Simulation summary

Mo2SSe3 (space group P-3m1), -0.75% biaxial strain in the (0001) plane; r2SCAN+D3(BJ); volume 19.5 Å³/atom
Ni<sub>3</sub>Cu<sub>4</sub>Al<sub>5</sub> (space group #35); EAM (force field) (remark: without LO-TO splitting); highest zone-center phonon 327 cm-1
Sc2GeSnO7 (space group Cm); DFT-r2SCAN; formation energy -2.72 eV/atom
Cu2ZnSnS4 (space group I-4), -0.8% biaxial strain in the (001) plane; DFT-PBEsol; lattice constant a 5.339 Å; lattice constant c 10.88 Å; density 4.706 g/cm³; mean distance to the nearest neighbour 2.302 Å; shortest distance from Cu to its first shell of neighbours 2.275 Å; longest distance from Cu to its first shell of neighbours 2.277 Å [measured: unstrained Cu2ZnSnS4 (kesterite, I-4): a = 5.427, c = 10.848 Å (X-ray diffraction); unstrained Cu2ZnSnS4 (tetragonal, I-4): density = 4.49 g/cm³]
ordered Zr<sub>0.5</sub>Ti<sub>4.5</sub>Ge<sub>3</sub> (space group #38); DFT-PBE; volume 16.7 Å³/atom
ordered Cs<sub>0.6</sub>Na<sub>0.4</sub>Br (space group #139); PET-MAD-S 1.6 (machine-learned potential); lowest optical phonon at the zone centre (negative if imaginary) -76.08 cm⁻¹
TiCuInAl (space group #99); DFT-PBE; density of states within about 0.2 eV of the Fermi level 0.566 states/eV per atom; mean Fermi velocity 3.264 10⁵ m/s
tantalum nickel sulfide, two-dimensional (2D) nanosheet; DFT-PBE; work function 5.45 eV
SnGeO4 (space group Cmmm); DFT-PBEsol; volume 10.8 Å³/atom
GeSi2O6 (space group C222), at 12 GPa; PBE+D3(BJ); electron effective mass 0.58 m_e
BiSb<sub>3</sub>SeTe<sub>5</sub> (space group #160), +1% biaxial strain in the (0001) plane; PBE+D3(BJ); energy relative to the unstrained cell 1.344 meV/atom; mean in-plane stress, positive in tension 0.692 GPa
LiAgTaNbO<sub>6</sub> (space group #146); SevenNet-0 (machine-learned potential); elastic constant C44 29.22 GPa; Poisson's ratio (Hill average) 0.332; longitudinal speed of sound in a polycrystal 4.781 km/s; transverse speed of sound in a polycrystal 2.397 km/s; elastic Debye temperature 349.2 K